Computed values

Calculations on OH adsorbed on bare Pt(111) (coverage 0.94 per nm², intact) with RPBE yield a shortest interfacial O-Pt bond, adsorbate O to substrate Pt of 2.18 Å.